First-principles data

crystal	symmetry	system	functional	remark	result
Co2Si (dicobalt silicide)	P-62m, hexagonal	-	GGA-PBEsol	without LO-TO splitting	highest phonon wavenumber at q = 0 (without LO–TO splitting) 516 cm^-1
Hf3SiO8	Immm, orthorhombic	-	GGA-PBEsol	-	Voigt–Reuss–Hill shear modulus 108.3 GPa; E_Hill 281.2 GPa; ω_max(Γ) of the simulation cell 841.6 cm^-1; energy relative to the composition-weighted average of SiO2 and HfO2 in their P42/mnm forms 100.5 meV/atom; Poisson's ratio (Voigt–Reuss–Hill average) 0.299; isotropic aggregate VP 6.634 km s⁻¹
Cd2Pb2SeTe3	P3m1, trigonal	in the unit cell of Cd2Hg2SeTe3	HSE	-	calculated minimum direct band gap 1.970 eV
Ca3ZnAl3Sn2	P-62m, hexagonal	-	r²SCAN	-	cell parameter a 7.313 Å; length of lattice vector c 4.512 Å; density 4.005 g cm⁻³; mean NN distance 2.886 Å
LaAlSeS	Pm, monoclinic	(001) in-plane biaxial strain of -0.8%	HSE	-	lowest zone-center optical phonon frequency (negative if imaginary) 122.2 cm^-1
BiSb3S4Te2	Cm, monoclinic	-	rVV10	-	formation energy per atom -0.33 eV per atom
BaSrZnAs2	Cmc21	-	PET-OMat-S (machine-learned potential)	-	formation energy per atom -0.96 eV per atom
Tl2PdHgF6	C2/m, monoclinic	-	GGA-PBEsol	-	hole effective mass mh* harmonically averaged over directions 1.352 m_0
Ga2AlPSb2	P3m1, trigonal	-	r²SCAN	-	V/N 25.9 Å³/atom
In6WO12	R-3, rhombohedral	(0001) in-plane biaxial strain of +1.5%	r²SCAN	-	lowest zone-center optical phonon frequency (negative if imaginary) 84.79 cm^-1; mean high-frequency relative permittivity 4.855; n_avg (long-wavelength limit, mean over directions) 2.204; linear birefringence (e-ray index minus o-ray index) -0.059
Si3C	P3m1	at 12 GPa	SOGGA	-	V/N 12.3 Å³/atom
AlIn2Se2O2	C2/m, monoclinic	-	r²SCAN	-	density 6.023 g cm⁻³; mean NN distance 2.214 Å; cell parameter a 10.40 Å; unit-cell edge length b 2.864 Å; length of lattice vector c 8.743 Å; ∠(a, c) of the conventional cell 109.0 °
Ca2HgZnSe4	R3m, rhombohedral	-	PET-MAD-S 1.6 (machine-learned potential)	-	Voigt–Reuss–Hill shear modulus 7.76 GPa; E_Hill 21.86 GPa; elastic modulus C11 55.65 GPa; elastic modulus C12 29.27 GPa; elastic modulus C13 29.48 GPa; elastic modulus C33 79.02 GPa
Pt3Pd3Ag3CdIn2	Cmm2, orthorhombic	-	PET-OMat-S (machine-learned potential)	-	formation energy per atom -0.27 eV per atom
RbVSe2	I-4m2, tetragonal	-	SevenNet-0 (machine-learned potential)	-	compression modulus 22 GPa
AlGa3Se2S2	Pm, monoclinic	-	rVV10	doubtful	conduction-band effective mass 0.13 m_0
ScClIBr	C2, monoclinic	-	PET-MAD-S 1.6+D3(BJ) (machine-learned potential)	-	V/N 32.9 Å³/atom
Pb4SSeTe2	P3m1	-	HSE	doubtful	conduction-band effective mass 0.28 m_0
GeGa2O4	Ama2, orthorhombic	(010)-plane biaxial strain: +2%, cell clamped out of plane	GGA-PBEsol	without LO-TO splitting	highest phonon wavenumber at q = 0 (without LO–TO splitting) 828 cm^-1
ScRhAu2	I4/mmm, tetragonal	-	PET-OMat-S (machine-learned potential)	-	formation energy per atom -0.65 eV per atom
Pb2HgS3	Cmcm, orthorhombic	-	HSE	-	calculated Eg 0.73 eV
delafossite copper(I) gallium oxide	R-3m, rhombohedral	-	PET-OMAD-S (machine-learned potential)	-	relative energy vs. the P63/mmc polymorph -0.16 meV/atom
In2AlGaSe4	I-42m, tetragonal	-	HSE	-	lowest zone-center optical phonon frequency (negative if imaginary) -41.41 cm^-1
Pb5C4Ge	I-4	-	r²SCAN	-	formation energy per atom 1.20 eV per atom
Ba2SrMg	P4/mmm, tetragonal	in the unit cell of Ba2SrZn	GGA-PBEsol	-	ρ0 × λ (∥ c) 45.30 10⁻¹⁶ Ω m²
MgHf2Ir3	P4/mmm, tetragonal	-	r²SCAN+D3(BJ)-ATM	-	density of states within about 0.2 eV of the Fermi energy 0.394 states/eV per atom
RbHgAuS2	Cmme	-	GGA-PBEsol	-	conduction-band effective mass 0.40 m_0
AuBiTe2	R-3m, rhombohedral	-	GGA-PBEsol	-	elastic modulus C13 62.57 GPa; elastic modulus C33 87.14 GPa; elastic modulus C44 25.41 GPa; Poisson's ratio (Voigt–Reuss–Hill average) 0.385; isotropic aggregate VP 3.064 km s⁻¹; polycrystalline transverse sound velocity 1.327 km s⁻¹
MgCu2SnTe4	I-42m, tetragonal	-	r²SCAN	-	elastic modulus C33 66.90 GPa; elastic modulus C44 26.19 GPa; Poisson's ratio (Voigt–Reuss–Hill average) 0.318; isotropic aggregate VP 3.698 km s⁻¹; polycrystalline transverse sound velocity 1.911 km s⁻¹; ΘD (elastic) 205.1 K
Li2H6PtO6	P-3	-2.25% biaxial strain in the (0001) plane	r²SCAN+D3(BJ)	-	V/N 7.0 Å³/atom
ZnSc4P4S	R3m	-	GGA-PBEsol	-	compression modulus 64 GPa
rhombohedral perovskite potassium metaniobate	-	uniaxial strain ∥ [1-100]: +1%	HSE06+BSE	doubtful: the cells may differ in a second way, such as a distortion that only some of them made, so their differences needn't come from the stated change	binding energy of the lowest Q = 0 exciton 0.582 eV; energy of the first bright exciton 3.904 eV